Calculated properties

Formula, Symmetry, System, Functional, Computed minimum direct band gap [eV]
Bi3SbTe6, -, sheet, HSE06@PBE, 1.625
Au7InO4, C2/m, "+3% biaxial strain in the (100) plane, other dimensions held", PBE, 0.552
LiAg7O4, C2/m, -, PBE, 0.539
Cu2Ti3TeP6O24, R3, -1.5% biaxial strain in the (0001) plane, r2SCAN, 0.687
GeSi2N4, Cc, +1.6% uniaxial strain along [100], HSE06@PBE, 4.835
ordered Hf0.25Zr0.75O2, P-4m2, -, HSE06@PBE, 6.185
tetragonal MgH2, -, at 16 GPa, PBE0, 6.731
TiHfSr3O7, I4mm, -0.75% uniaxial strain along [001], PBEsol, 2.090